With HSE06 hybrid DFT, we obtain for Se-substitutional Hf in freestanding ML 2H-WSe2 (remark: a lower bound, as the guest's own compounds aren't counted; not checked against measurements) a formation energy when neutral (W-rich, with Hf from hcp Hf) of 2.06 eV and a formation energy when neutral (Se-rich, with Hf from hcp Hf) of 3.03 eV.

Calculations on Rh on Mo's site in free-standing monolayer 2H-MoS2 with HSE06 hybrid DFT (remark: a hybrid suits the metal reservoir poorly; not checked against measurements) yield a formation energy when neutral (from fcc Rh and bcc Mo) of 4.01 eV.

With HSE06 hybrid DFT, we obtain for W-substitutional La in freestanding ML 2H-WS2 (remark: not checked against measurements) a formation energy when neutral (from double-hcp La and bcc W) of 2.74 eV.